At the PBEsol level, a neutral W vacancy in WTiSi2 (space group Imm2) (32-atom cell) shows a D(E) averaged from about 0.4 eV below to about 0.4 eV above E_F of 0.520 states/eV per atom.